{"compound": "O vacancy near the interface of HfO2/SiO2 on the (001) surface of Si", "system": "in HfO2 (amorphous), distance 3.5 Å to the first SiO2–HfO2 boundary, interface 2, site with 3-fold hafnium coordination", "method": "TASK", "remark": "one site in one model; shallow levels aren't counted; the defect moves or rebonds away from this site; a lower structure may be missing", "stable charge across the gap of Si [e]": 2}
{"compound": "one Mo atom filling a monovacancy 4.0 Å beneath the Rh(110) surface", "method": "rev-vdW-DF2", "remark": "this method missed its lab check on pure metals", "substitution energy (Mo taken from solid Mo, Rh returned to solid Rh) [eV]": -1.10, "segregation energy (from the like site 5.2 Å deep, negative if this site is favored) [eV]": -0.09}
{"compound": "gas-phase reaction MoH2Cp2 + Si(OH)4 → MoH2(OSi(OH)3)Cp + CpH", "system": "second reactant: a molecular model of a silanol, in a model with no Si-H; surface modeled: silica", "method": "r2SCAN-D4//ωB97X-D3(BJ)", "remark": "not checked against measurements; the saddle lies below the separated products; part of the path wasn't followed, so the barrier may be higher", "activation enthalpy at 298 K (from separated reactants, singlet path) [kJ/mol]": 121.1}
{"compound": "low quartz (SiO2)", "system": "Mg-F pair (Mg_Si–F_i), charge -2, spin 1/2, about C1 symmetry, nucleus: Si with 4 O at 1.64 to 1.69 Å and 1 F at 1.77 Å, 1.67 Å from the atom with the most spin", "method": "HSE06 hybrid DFT", "net spin on the atom (in its Voronoi cell) [electrons]": -0.015, "net s spin on the atom (in its PAW sphere) [electrons]": -0.004, "net p spin on the atom (in its PAW sphere) [electrons]": -0.009, "net d spin on the atom (in its PAW sphere) [electrons]": -0.004}